Simulation summary

Compound  Case  Functional  Remark  Transition-state energy relative to that on the clean surface, both referenced to the gas phase [eV]
reaction Co(acac)3* → Co(acac)2* + acac* on Si-terminated CoSi2(111) precovered with 4.0 Si per nm²  1.49 nm² cell, acac: acetylacetonate  RPBE//rev-vdW-DF2  DFT didn't follow the whole path; it binds differently on the clean surface; the clean surface's cell may differ in width; the clean surface's value is doubtful  -0.93
surface reaction RhCl(PF₃)₂_ads → Rh(PF₃)₂_ads + Cl_ads on Rh(211) with 5.6 × 10¹⁴ cm⁻² of preadsorbed Al  surface cell area 1.78 nm²  r2SCAN+rVV10//rev-vdW-DF2  the same calculation in rev-vdW-DF2 missed its lab check on clean surfaces' barriers; the slab's lower magnetic state isn't used; the clean surface's value is doubtful  0.49
reaction Ir(cod)(Cp)* → Ir(cyclo[CCH2CH2CHCHCH2CH2CH])(Cp)* + H* on Ir(211) precovered with 7.7 NH per nm²  1.82 nm² cell, cod: 1,5-cyclooctadiene  r2SCAN+rVV10//rev-vdW-DF2  the same calculation in rev-vdW-DF2 missed its lab check on clean surfaces' barriers; the clean surface was searched harder than the layer; it binds differently on the clean surface  3.06
reaction Ru(Me-amd)2(CO)2* → Ru(CH3NC(CH3)NCH2)(Me-amd)(CO)2* + H* on Ru(0001) precovered with 1.9 Me-amd per nm²  1.59 nm² cell, Me-amd: N,N'-dimethylacetamidinate  RPBE//rev-vdW-DF2  the clean surface was searched harder than the layer  2.59
dissociation of adsorbed CNH into adsorbed CN and adsorbed H on the Si-terminated (011) surface of IrSi (b < a < c setting) precovered with 15.3 Si per nm²  in-plane cell area 1.57 nm²  rev-vdW-DF2  this method missed its lab check on clean surfaces' barriers; the barrier may be far too high, as the path may not begin at the reactant's lowest pose; the layer is metastable  -0.04
the reaction H2O2* → OOH* + H* on Mo(110) precovered with 2.3 (Cp) per nm²  1.75 nm² cell  rev-vdW-DF2  this method missed its lab check on clean surfaces' barriers; only an estimate, as no saddle converged; a reactant or product has no intact minimum; the clean surface's cell may differ in width; the clean surface's value is doubtful  -0.72
SiH$_4$* + Br* → SiH$_3$* + HBr* on Mo$_3$Si(110) (Si termination, precovered with 7.4 Br per nm²)  in-plane cell area 1.35 nm²  r2SCAN+rVV10//rev-vdW-DF2  the same calculation in rev-vdW-DF2 missed its lab check on clean surfaces' barriers; the barrier may be too high, as the path starts above the reactants' lowest state; the layer rearranges into a higher form than its reference, and a lower one may exist; only an estimate, as no saddle converged; it binds differently on the clean surface  4.33
reaction SiH2I2* → SiHI2* + H* on Si-terminated MnP-type RhSi(011) (axes b < a < c) precovered with 4.4 PF3 per nm²  in-plane cell area 1.58 nm²  RPBE//rev-vdW-DF2  it binds differently on the clean surface; the clean surface's value is doubtful  2.14
the reaction CO* → C* + O* on Si-terminated TaSi2(10-12) precovered with 5.9 O per nm²  1.53 nm² cell  rev-vdW-DF2  this method missed its lab check on clean surfaces' barriers; the barrier may be too high, as the path starts above the reactants' lowest state; the surface itself rearranges  0.27
Si$_3$H$_8$* + Cl* → SiH$_3$SiH$_2$SiH$_2$* + HCl* over the Ni/Si-terminated (111) face of NiSi at an initial Cl coverage of 6.9 nm⁻²  in-plane cell area 1.16 nm²  RPBE//rev-vdW-DF2  the surface itself rearranges; it binds differently on the clean surface  1.44
dissociation of Ni(CO)$_4$* into Ni(CO)$_3$* and CO* on the Si-terminated NiSi$_2$(111) slab precovered by CH$_3$ at 5.2 per nm²  in-plane cell area 1.15 nm²  rev-vdW-DF2  this method missed its lab check on clean surfaces' barriers; it binds differently on the clean surface  0.13
the reaction AlH(CH3)2* → AlH(CH3)* + CH3* on Al-terminated RuAl(100) precovered with 2.5 acac per nm²  1.61 nm² cell, acac: acetylacetonate  optB88-vdW//rev-vdW-DF2  the same calculation in rev-vdW-DF2 missed its lab check on clean surfaces' barriers; the layer rearranges into a higher form than its reference, and a lower one may exist; the clean surface's cell may differ in width  0.83